Simulation summary

optB86b-vdW gives TiNiCu4Al2 (space group Pmmm) (remark: doubtful: it includes the strain energy of another functional's geometry) a formation enthalpy of -0.15 eV/atom.

HSE predicts that Cr2FePt9 (space group P4/mmm) has a formation enthalpy of -0.41 eV/atom.

PET-OMat-S (machine-learned potential) predicts that FeMnNbSc (space group F-43m) has a formation enthalpy of -0.07 eV/atom.

LDA gives Lu2S3 (space group Pnma) (remark: doubtful: it includes the strain energy of another functional's geometry) a formation enthalpy of -2.17 eV/atom.